Computed values

vdW-DF3-opt1 run on BaLaSr2Zn (Cmcm) finished: density of states within about 0.4 eV of the Fermi level = 1.304 states/eV per atom
HSE run on Cu₂Pt₃Mo (101) (#123), 8.0 Å thick film (remark: doubtful: it includes the strain energy of another functional's geometry) finished: surface energy = 2.17 J/m2
PET-OMat-S (machine-learned potential) run on InPdBa (#198) finished: volume = 32.2 Å³/atom
GGA-PBEsol run on Sn₃Pd₄ScBa₂ (#115), neutral missing Sn atom (4-fold site), supercell size: 30 atoms, reference: pure elements finished: defect formation energy = 3.25 eV
r²SCAN run on Ga₁₀NiCe₂ (#139), neutral Ni-on-Ga antisite (site 1 of 4), 26-atom host supercell (remark: doubtful: the cells may be in different spin or electronic states, so their differences needn't come from the stated change) finished: density of states within about 0.4 eV of the Fermi level = 0.450 states/eV per atom, spin polarisation near the Fermi level = 38.27 %, net spin moment of the cell = 4.166 μB, largest spin moment on one atom = 1.003 μB
HSE run on Mo2Rh2Pt5 (C2/m) finished: computed band gap = 0.00 eV
GGA-PBEsol run on K₂B₂Se₇ (#2), neutral Se-on-B antisite, 44-atom host supercell finished: net spin moment of the cell = 1 μB, largest spin moment on one atom = 0.264 μB
r²SCAN run on monoclinic WZnO₄, Si-on-W substitution, sublattice concentration 1/4 finished: lattice constant a = 4.617 Å, lattice constant b = 5.673 Å, lattice constant c = 4.880 Å, mean distance from the doped site to its 6 nearest neighbours = 1.787 Å, change in volume per atom = -2.787 %
HSE run on CaCoF4 (I41/a) finished: energy of formation = -3.31 eV/atom
LDA run on NpB₂C (#166), neutral C-on-B antisite, supercell size: 24 atoms, reference: pure elements (remark: doubtful: it includes the strain energy of another functional's geometry) finished: defect formation energy = 0.85 eV
PET-OMAD-S (machine-learned potential) run on SrMgAu5 (I-4m2), (100) surface, 3.6 Å film finished: surface energy = 1.06 J/m2
r²SCAN run on Nb₅Ta₅C₂N₃ (#156) finished: lattice constant a = 3.114 Å, lattice constant c = 24.45 Å
r²SCAN run on Zn₇MgS₅Se₃ (#156), Te-on-S substitution (site 5 of 5), sublattice concentration 1/15 finished: lattice constant a = 3.922 Å, lattice constant c = 25.77 Å, mean distance from the doped site to its 4 nearest neighbours = 2.636 Å, change in volume per atom = 1.687 %
vdW-DF3-opt2 run on MgYPdAu, (110) film, about 12 Å thick finished: work function = 3.63 eV
HSE run on L12 AuCu3 (Pm-3m), Ca substituting for Cu, 1 in 24 finished: substitution energy = 0.17 eV
HSE run on PdPtTi₂ (#65) finished: density of states within about 0.4 eV of the Fermi level = 0.842 states/eV per atom